{"formula": "chalcopyrite cadmium germanium phosphide", "case": "(110) face, thickness t = 6.1 Å", "xc": "GGA-PBE", "remark": "doubtful: it includes the strain energy of another functional's geometry", "surface energy γ [J/m2]": 0.59}
{"formula": "AlGa3N4", "sg": "Cm", "case": "(010) surface, 7.9 Å film", "xc": "GGA-PBE", "remark": "doubtful: it includes the strain energy of another functional's geometry", "surface energy γ [J/m2]": 1.82}
{"formula": "TiNiSi2 (titanium nickel silicide)", "sg": "Pmn21", "case": "(100) face, thickness t = 5.7 Å", "xc": "GGA-PBE", "remark": "doubtful: it includes the strain energy of another functional's geometry", "surface energy γ [J/m2]": 1.38}
{"formula": "Ni-Fe compound NiFe", "sg": "P-6m2", "case": "(11-20) face, thickness t = 7.4 Å", "xc": "GGA-PBEsol", "surface energy γ [J/m2]": 2.62}
{"formula": "CaCdF4", "sg": "P4/mmm", "case": "(101) surface, 12.7 Å film", "xc": "PET-MAD-S 1.6 (machine-learned potential)", "surface energy γ [J/m2]": 0.50}
{"formula": "TiCoNiSi6 (titanium cobalt nickel silicide)", "sg": "I4mm", "case": "(100) face, thickness t = 7.3 Å", "xc": "PET-OMat-S (machine-learned potential)", "surface energy γ [J/m2]": 1.41}
{"formula": "beta-molybdenum diboride", "case": "(11-20) face, thickness t = 9.0 Å", "xc": "GGA-PBEsol", "surface energy γ [J/m2]": 3.39}
{"formula": "AlGaNP", "sg": "P3m1", "case": "(11-20) face, thickness t = 7.0 Å", "xc": "optB86b-vdW", "remark": "doubtful: it includes the strain energy of another functional's geometry", "surface energy γ [J/m2]": 0.57}